{"formula": "Zr₃S₄Se₂", "case": "neutral Se monovacancy in a sheet, 27-atom cell", "xc": "HSE06 hybrid DFT", "remark": "doubtful", "EA [eV]": 4.7}
{"formula": "Ge3Hf2SiN8", "sg": "C2", "xc": "DFT-LDA", "remark": "doubtful", "directionally averaged hole effective mass (harmonic mean) [m_0]": 1.069}